formula	case	functional	remark	core-level O 1s binding energy (from the vacuum level of the adsorbate-free surface, calibrated to one measured line) [eV]	core-level O 1s binding-energy shift (relative to the substrate's own line) [eV]
bare monoclinic HfO2(001)	O atom (bonded to H and C, and to Hf of the surface; donating an H bond to O) of intact adsorbed iPrOH, coverage 0.95 per nm²	PBEsol ΔSCF on r2SCAN+rVV10 geometries	its lab check passed, but had no case like this; the surface is metastable, as it has a lower form; at best metastable, as a reacted form is lower; a bond of the surface opens	538.86	2.68
α-cristobalite SiO2(101) with 4.9 single silanols per nm²	O atom (in C5H7CuO2; bonded to C and Cu; one of 2 alike) of the adsorbed product of the step O-H* + Cu(acac)2 → O-Cu(acac)* + Hacac, coverage 0.61 per nm²	PBEsol ΔSCF on r2SCAN+rVV10 geometries	its lab check passed, but had no case like this; the product may have lower forms	537.96	0.02